{"formula": "Y5W2O12", "sg": "C2/m, monoclinic", "xc": "r2SCAN+U (on a learned potential's structures, which DFT didn't relax again where its forces were small, with any size correction from that potential's own relaxations)", "remark": "here with no correction for the supercell's size", "migration barrier for O by vacancies in all three directions [eV]": 1.95}
{"formula": "KScO2", "sg": "R-3m, rhombohedral", "xc": "r2SCAN+rVV10", "bulk modulus [GPa]": 113}
{"formula": "Tl2VO4(AsO4)", "sg": "I-4", "xc": "r2SCAN+rVV10", "shear modulus [GPa]": 37, "Young's modulus [GPa]": 101}
{"formula": "La3V2O7", "sg": "C2/m", "xc": "r2SCAN meta-GGA", "shear modulus [GPa]": 72, "Young's modulus [GPa]": 187}
{"formula": "Y2(CN2)3", "sg": "R-3c, rhombohedral", "xc": "HSE06 hybrid DFT", "calculated band gap [eV]": 5.23}
{"formula": "La4GeN3", "sg": "P2_1/m, monoclinic", "xc": "r2SCAN meta-GGA", "volume [Å³/atom]": 20.9}
{"formula": "Mo2TcSi", "sg": "P4_2/n, tetragonal", "xc": "DFT (PBEsol)", "density [g/cm³]": 9.15, "energy above competing phases [meV/atom]": 134, "states at Fermi level [per eV per atom]": 0.62}
{"formula": "Pa2GeO6", "sg": "Cc, monoclinic", "xc": "r2SCAN+rVV10", "volume [Å³/atom]": 14.6}
{"formula": "SrMg2As2", "sg": "Pnma, orthorhombic", "xc": "HSE06 hybrid DFT", "calculated least direct gap [eV]": 2.11}
{"formula": "Sr3Te2S", "sg": "P-3m1, trigonal", "case": "start: r²SCAN", "xc": "G0W0 from r2SCAN", "least direct gap by G0W0 from r2SCAN [eV]": 3.97, "excess of the least direct gap over the band gap by G0W0 from r2SCAN [eV]": 0.72}
{"formula": "Bi2Ni(TeO6)(SeO4)2", "sg": "P-31c, trigonal", "xc": "r2SCAN+rVV10", "volume [Å³/atom]": 14.1}
{"formula": "FeCo47Si23B", "sg": "P1, triclinic", "xc": "r2SCAN meta-GGA", "bulk modulus [GPa]": 230}